At the DFT (PBE) level, pilsenite (Bi4Te3) (R-3m) ((0001) biaxial strain, ε = -3%) shows a strain-induced change in total energy of 12.22 meV atom⁻¹ and a ⟨σ∥⟩ (tension positive) of -1.827 GPa.
According to DFT (PBE), orthorhombic GeSc2Se2Te2 (Pmm2) ((010) biaxial strain, ε = +1.5%) has a strain-induced change in total energy of 3.644 meV atom⁻¹ and a ⟨σ∥⟩ (tension positive) of 1.566 GPa.
According to PET-OMat-S (machine-learned potential), Fe4CoPt5 (P4/mmm) (-2.25% uniaxial strain along [100]) has a strain-induced change in total energy of 9.622 meV atom⁻¹ and a uniaxial stress (+ tensile, − compressive) of -11.03 GPa.
At the PET-OMat-S (machine-learned potential) level, monoclinic In6Se7 (P2_1/m) (+1.6% uniaxial deformation along [010]) shows a strain-induced change in total energy of 1.094 meV atom⁻¹ and a uniaxial stress (+ tensile, − compressive) of 0.795 GPa.
According to PET-OMat-S (machine-learned potential), monoclinic NiPdCo6 (Pm) (biaxially strained by -4.5% in the (001) plane, cell otherwise fixed) has a strain-induced change in total energy of 59.53 meV atom⁻¹ and a ⟨σ∥⟩ (tension positive) of -20.90 GPa.
At the DFT (PBE) level, orthorhombic In8CuAg3 (C222) (uniaxial strain ∥ [100]: -2.4%, transverse dimensions constant) (remark: doubtful) shows a strain-induced change in total energy of 2.911 meV atom⁻¹.
According to PET-OMAD-S (machine-learned potential), trigonal Al2GaN3 (P3m1) ((0001) biaxial strain, ε = +0.5%) has a strain-induced change in total energy of 0.724 meV atom⁻¹ and a ⟨σ∥⟩ (tension positive) of 2.118 GPa.
According to optB88-vdW, tetragonal InSc2YN4 (I4/mmm) (+2.25% uniaxial deformation along [100]) has a strain-induced change in total energy of 4.947 meV atom⁻¹ and a uniaxial stress (+ tensile, − compressive) of 5.294 GPa.